Simulation summary

1. Ba4ErRu3O12 (Cm), (010) surface, ending in half a plane of O over half a plane of O and Ba4ErRu3O4, from the bulk band edges: r²SCAN (remark: 4f levels left out) conduction band minimum below the vacuum level 4.45 eV
2. Tb3WO6(BO3) (P63), O vacancy, site 6c at 0.2 0.73 0.67: r2SCAN with HSE06 band edges (remark: further charges may be stable; 4f levels left out) trap level E_t − E_v (2+/+) 3.52 eV, trap depth E_c − E_t (2+/+) 1.35 eV, trap level E_t − E_v (+/0) 3.77 eV, donor ionization energy (+/0) 1.09 eV
3. HfZrO4 (Pc), Al on Hf's site next to Ta on Hf's site, an ordered alloy: PBE0 (remark: some electrons of Al_Hf–Ta_Hf(-4) may be the host's own; Al_Hf–Ta_Hf(-4) may not be converged) trap level E_t − E_v (2-/4-) 5.63 eV
4. K3Al2As3 (P21/m), Ba on K's site, site 2e at 0.95 0.25 0.58: r2SCAN+rVV10 with HSE06 band edges (remark: further charges may be stable) trap level E_t − E_v (+/0) 1.97 eV, donor ionization energy (+/0) 0.12 eV
5. NbCrF6(001) surface (I4/mmm, No. 139), F-terminated, with CrNbF4 beneath, from the bulk band edges: r2SCAN+U conduction band minimum below the vacuum level 4.11 eV
6. VTa2Te6 (C2/m, No. 12): r2SCAN+rVV10 calculated band gap in the presence of spin-orbit coupling 0.00 eV
7. Pb0.5Ir0.5O2 (P42/mnm, No. 136), random mixed crystal: r²SCAN formation energy -0.90 eV per atom
8. InNi2Tb2(001) surface (Cmmm, No. 65), terminated by a half-occupied layer of Tb, with Ni2In beneath: r²SCAN surface energy 1.54 J/m2
9. AlAuS2(11-20) surface (P63/mmc, No. 194), AlAuS2-terminated, with AlAuS2 beneath: r²SCAN surface energy 0.54 J/m2
10. sillimanite (Al2SiO5) (Pnma), (210) surface, ending in half a plane of AlO over half a plane of O, half a plane of O, half a plane of SiO2, half a plane of Al, half a plane of SiO2, half a plane of O, half a plane of O, AlO, Al, half a plane of AlO and O: r²SCAN surface energy 1.37 J/m2
11. NiAs-type MgTe (P63/mmc), interstitial Te, in the growth that favours it most: r2SCAN+rVV10 with HSE06 band edges formation energy (charge +2, Fermi level at VBM) 2.48 eV, formation energy (charge +1, Fermi level at VBM) 2.86 eV, formation energy (charge 0, Fermi level at VBM) 2.76 eV, formation energy (charge -1, Fermi level at VBM) 5.04 eV
12. β-Si3N4, oxygen atom occupying a nitrogen lattice site neighboring an interstitial oxygen atom: r²SCAN (remark: the host may rearrange around O_i(-2)) binding energy E_b for (O_N-O_i)^- formed from O_N^+ + O_i^2- (isolated defects minus complex) 3.31 eV
13. Zr3Te2(001) surface (I4/mmm, No. 139), Te-terminated, with Zr beneath: r2SCAN+rVV10 surface energy 0.23 J/m2
14. Bi2Mg2Ba(101) surface (I4/mmm, No. 139), terminated by a half-occupied layer of Ba, with Mg beneath: r2SCAN+rVV10 scalar surface stress ½ Tr f (positive if tensile) -0.1 N/m
15. BiSb3Se6 (P21/m, No. 11): r2SCAN+rVV10 with HSE06 band edges Fermi-level limit for hole doping measured upward from the top of the valence band -0.14 eV, n-type doping limit (E_CBM − E_F) 0.20 eV
16. Sn7TiO16 (Immm, No. 71), missing tin atom, Wyckoff 4i, x = 0, y = 0, z = 0.25, growth conditions giving the defect its lowest formation energy: r2SCAN with HSE06 band edges formation energy (charge -4, Fermi level at VBM) 15.45 eV